Simulation summary

With r2SCAN, we obtain for NbV$_{5}$ [P$\bar{3}$m1, no. 164] (+1% axial strain in the [0001] direction) an average Poisson strain of -0.411 %. With PBEsol, we obtain for CaCu$_{2}$Se$_{2}$ [P$\bar{3}$m1, no. 164] a directionally averaged hole effective mass (harmonic mean) of 0.226 mₑ, a C11 of 124.3 GPa, a C12 of 51.62 GPa, a C13 of 45.69 GPa and a C33 of 120.9 GPa. With HSE06, we obtain for Fe$_{3}$B [Pnma, no. 62] (+0.5% axial strain in the [001] direction) a computed band gap E$_{g}$ of 0.00 eV. In experiments on UCo2 (Fd-3m), the band gap is 0 eV (a metal, no gap). Calculations on UCo2 [Fd-3m] with LDA yield a computed band gap E$_{g}$ of 0.00 eV. Calculations on Mg$_{2}$C [Fm$\bar{3}$m, no. 225] with HSE06 yield a computed E$_{g}$^dir of 2.357 eV and a directionally averaged hole effective mass (harmonic mean) of 0.375 mₑ. Calculations on ordered AuScTe$_{0.25}$Se$_{1.75}$ [Pm, no. 6] with HSE06 yield a computed band gap E$_{g}$ of 1.37 eV. With PET-MAD-S 1.6+D3(BJ) (machine-learned potential), we obtain for AsCl$_{3}$ [R$\bar{3}$, no. 148] (pressurized to 6 GPa) a lowest optical phonon frequency at Γ (imaginary shown as negative) of 91.26 cm⁻¹. Calculations on PtS [P4$_{2}$/mmc, no. 131] with rSCAN yield an electron band mass of 1.07 mₑ.